Calculated properties

PBEsol run on Au2 Cu3 In1 Sn6 (P-3m1) finished: cell volume per atom = 21.2 Å³ per atom